DFT results

* cubic Ta$_3$Mo [Fm-3m]: EAM (force field) K$_0$ 204 GPa